First-principles data

derived from HSE06, and from the study of a defect (r2SCAN, against HSE06's band edges, with one trapped carrier's self-interaction removed) predicts that the Be(Al) defect in Al3 Cs3 Rb1 S8 Tl1 (Cc) has a distance of the dopant's acceptor level from the nearer band edge of 1.37 eV. DFT (r2SCAN) gives Li1 O31 Sc1 Zr15 (P1) a volume of 11.8 Å³ per atom. DFT (r2SCAN) predicts that a (010)-oriented Ni1 Sc1 Y2 surface (Pnma) has an adsorption energy of whole CH4 in r2SCAN of -0.16 eV. r2SCAN+U gives O13 Si4 V2 (C2) a formation energy of -2.69 eV per atom. r2SCAN+rVV10 predicts that MgBe3Se4 (Pm) has a volume of 19.2 Å³ per atom. DFT (r2SCAN) predicts that a (100)-oriented C4 Ta3 Ti1 surface (Pm-3m) (remark: on the TiTaC2 side of (100), with the saddle 0.20 eV below the gas) has a barrier to splitting gaseous H2O in r2SCAN of 0.00 eV. r2SCAN+D4 predicts that I2 Si2 Te3 (P-4) has a computed least direct gap of 1.50 eV. DFT (r2SCAN) predicts that C1 N2 Zn1 (P4_2/mmc) has a magnetic moment of 0.00 μB per atom.